Simulation summary

InGaSe₃ (space group Cc); r²SCAN+rVV10; ρ_calc: 5.19 g/cm^3; formation energy ΔEcp relative to the most competing phases: 15 meV per atom; E_coh: 3.44 eV atom⁻¹
Sr4Al6WO16 (space group I-4); r2SCAN; ρ_calc: 3.71 g/cm^3; formation energy ΔEcp relative to the most competing phases: 12 meV per atom; E_coh: 6.26 eV atom⁻¹
KBaPb2Hf2TiTaS12 (space group P-1); r2SCAN; ρ_calc: 5.58 g/cm^3; formation energy ΔEcp relative to the most competing phases: 31 meV per atom; E_coh: 4.95 eV atom⁻¹
TaV3O4(PO4)4 (space group I4); r²SCAN+U; ρ_calc: 4.03 g/cm^3
Na₃Ag₂AuS₃ (space group Cmcm); r2SCAN; ρ_calc: 3.84 g/cm^3; formation energy ΔEcp relative to the most competing phases: 40 meV per atom; E_coh: 3.09 eV atom⁻¹
TiP (space group P6₃/mmc); PBEsol; ρ_calc: 4.37 g/cm^3; formation energy ΔEcp relative to the most competing phases: -108 meV per atom; N(EF): 0.36 per eV per atom [experiment: density 4.08 g/cm³ (hexagonal, 298 K)]
Al2WCl2 (space group I4/mmm); r2SCAN; ρ_calc: 5.16 g/cm^3; formation energy ΔEcp relative to the most competing phases: 524 meV per atom; E_coh: 4.05 eV atom⁻¹; N(EF): 0.74 per eV per atom
Lu2PSe (space group P63/mmc); r²SCAN+rVV10; ρ_calc: 8.88 g/cm^3; formation energy ΔEcp relative to the most competing phases: -14 meV per atom; E_coh: 5.78 eV atom⁻¹; N(EF): 0.34 per eV per atom